Simulation summary

| crystal | system | functional | remark | result |
|---|---|---|---|---|
| clean W(110) | full inhibitor layer of benzenethiol (bound by PhSH → C6H5* + S* + ½ H2), 1.48 nm² periodic slab, molecular surface concentration 2.0 nm⁻² | RPBE//r2SCAN+rVV10 | r2SCAN+rVV10 missed its lab check on layers' densities and losses; the first product reacted further; this form may be reached only by further steps | layer-averaged reaction energy per molecule -3.08 eV; reaction energy of putting back the most weakly held molecule -2.17 eV |
| a-SiO2 (4.1 OH/nm²) | full inhibitor layer of 3-hexyne (bound by hexyne + H* → C6H11*), 1.45 nm² periodic slab, molecular surface concentration 3.4 nm⁻² | HSE06-D3(BJ)//r2SCAN+rVV10 | r2SCAN+rVV10 missed its lab check on layers' densities and losses; one patch of a glass that a learned potential made; the slab has a lower form; this layer may not form | layer-averaged reaction energy per molecule -1.50 eV |
| β-Si3N4(0001) with mixed OH/NH termination (6.0 and 6.0 groups per nm², respectively) | full inhibitor layer of (dimethylamino)trimethylsilane (bound by SiMe3(NMe2) + H* → SiC3H9* + C2H7N), 1.50 nm² periodic slab, molecular surface concentration 2.0 nm⁻² | HSE06-D3(BJ)//r2SCAN+rVV10 | r2SCAN+rVV10 missed its lab check on layers' densities and losses; the slab has a lower form | layer-averaged reaction energy per molecule -1.14 eV; reaction energy of putting back the most weakly held molecule -1.29 eV |
| clean Mo(110) | full inhibitor layer of FC6H4NH2 (bound by FC6H4NH2 → C6H5NF* + ½ H2), 1.54 nm² periodic slab, molecular surface concentration 2.6 nm⁻² | rev-vdW-DF2//r2SCAN+rVV10 | r2SCAN+rVV10 missed its lab check on layers' densities and losses; the full layer is bonded otherwise than a lone molecule | layer-averaged reaction energy per molecule -2.48 eV; reaction energy of putting back the most weakly held molecule -1.78 eV |
| bare Cu(111) | full inhibitor layer of trimethoxy(propyl)silane (bound by Si(nPr)(OMe)3 → SiC6H15O3* + ½ H2), 1.48 nm² cell, 2.0 molecules per nm² | r2SCAN+rVV10 | this method missed its lab check on layers' densities and losses; the full layer is bonded otherwise than a lone molecule; the full layer is unfavourable at 200 °C and 100 Pa; this layer may not form | layer-averaged reaction energy per molecule -0.24 eV; reaction energy of putting back the most weakly held molecule -0.14 eV |
| clean TiN(100) surface | full inhibitor layer of CF3COOH (bound by CF3COOH → C2O2F3* + ½ H2), 1.78 nm² periodic slab, molecular surface concentration 5.6 nm⁻² | rev-vdW-DF2//r2SCAN+rVV10 | r2SCAN+rVV10 missed its lab check on layers' densities and losses | layer-averaged reaction energy per molecule -2.24 eV; reaction energy of putting back the most weakly held molecule -1.88 eV |
| a-HfO2 (6.7 OH/nm²) | full inhibitor layer of isopropanol (bound by iPrOH + OH* → C3H7O* + H2O), 1.19 nm² periodic slab, molecular surface concentration 5.0 nm⁻² | rev-vdW-DF2//r2SCAN+rVV10 | r2SCAN+rVV10 missed its lab check on layers' densities and losses; one patch of a glass that a learned potential made; the full layer is unfavourable at 200 °C and 100 Pa | layer-averaged reaction energy per molecule 0.00 eV; reaction energy of putting back the most weakly held molecule 0.38 eV |
| bare Ru(0001) | full inhibitor layer of 1,3-diisopropylimidazol-2-ylidene (bound by IiPr → C9H15N2* + ½ H2), 1.57 nm² cell, 1.9 molecules per nm² | r2SCAN+rVV10 | this method missed its lab check on layers' densities and losses | layer-averaged reaction energy per molecule -2.22 eV; reaction energy of putting back the most weakly held molecule -1.43 eV |
| a-Al2O3 (7.2 OH/nm²) | full inhibitor layer of (dimethylamino)dimethyl(3,3,3-trifluoropropyl)silane (bound by SiMe2(C2H4CF3)(NMe2) + H* → SiC5H10F3* + C2H7N), 1.11 nm² periodic slab, molecular surface concentration 1.8 nm⁻² | optB88-vdW//r2SCAN+rVV10 | r2SCAN+rVV10 missed its lab check on layers' densities and losses; one patch of a glass that a learned potential made; the slab has a lower form | layer-averaged reaction energy per molecule -1.43 eV; reaction energy of putting back the most weakly held molecule -1.49 eV |
| amorphous Ta2O5 with 4.7 OH per nm² | full inhibitor layer of bis(dimethylamino)dimethylsilane (bound by SiMe2(NMe2)2 + H* → SiC4H12N* + C2H7N), 1.27 nm² cell, 3.1 molecules per nm² | rev-vdW-DF2//r2SCAN+rVV10 | r2SCAN+rVV10 missed its lab check on layers' densities and losses; one patch of a glass that a learned potential made; the slab has a lower form | layer-averaged reaction energy per molecule -1.13 eV; reaction energy of putting back the most weakly held molecule -0.72 eV |
| hydroxylated rutile SnO2(110), with 4.7 terminal OH and 4.7 bridging OH per nm² | full inhibitor layer of butanethiol (bound by BuSH + OH* → C4H9S* + H2O), 1.29 nm² periodic slab, molecular surface concentration 3.1 nm⁻² | optB88-vdW//r2SCAN+rVV10 | r2SCAN+rVV10 missed its lab check on layers' densities and losses; this layer may not form | layer-averaged reaction energy per molecule -0.35 eV; reaction energy of putting back the most weakly held molecule -0.29 eV |